DFT results

1. Si(100)-(2×1) with one OH and one H coadsorbed on each dimer in a non-alternating arrangement along the row, O atom (bonded to 2 Si of the surface) of reacted RuO4 (split into O2Ru (on Si) and 2 × O (on Si)), coverage 0.85 per nm²: r2SCAN+rVV10 (remark: other products may be lower) shortest adsorbate–surface O–Si distance 1.66 Å, d_max(O–Si) to the surface 1.67 Å, height along the surface normal, measured from the adsorbate-free slab's topmost heavy atom -1.5 Å
2. dried amorphous SiO2, with strained, exposed Si and 1.4 free OH per nm², surface O atom (bonded to 3 Si; 3.7 Å below the adsorbate-free surface's top heavy atom) beside reacted CO2 (inserted into a surface Si-O bond), coverage 0.69 per nm²: r2SCAN+rVV10 (remark: one small patch, and a learned potential made the glass; the surface is metastable, as it has a lower form; other products may be lower) smallest bonded O–Si distance 1.71 Å, longest O–Si bond length 2.01 Å